First-principles data

- α-BBO, electrons in the conduction band: r²SCAN + spin-orbit coupling S (300 K, doping 1e+18 cm⁻³) -429 μV/K, S (300 K, doping 1e+19 cm⁻³) -237 μV/K, S (300 K, doping 1e+20 cm⁻³) -85 μV/K
- tetragonal TlNi$_2$S$_2$ (thallium nickel sulfide) (I4/mmm): r2SCAN first moment of the normalized thallium partial phonon density of states 37 cm-1, first moment of the normalized nickel partial phonon density of states 157 cm-1, first moment of the normalized sulfur partial phonon density of states 226 cm-1
- ScMoO4 (Pbcn): r²SCAN+U volume per atom 11.5 A^3/atom
- tetragonal ammonium tetrafluorogallate (I4/mcm), electrons in the conduction band: r²SCAN + spin-orbit coupling maximum PF/τ at room temperature 3.0 ×10¹⁰ W/(m K² s), maximum PF/τ at 600 K 8.4 ×10¹⁰ W/(m K² s), maximum PF/τ at 900 K 15 ×10¹⁰ W/(m K² s)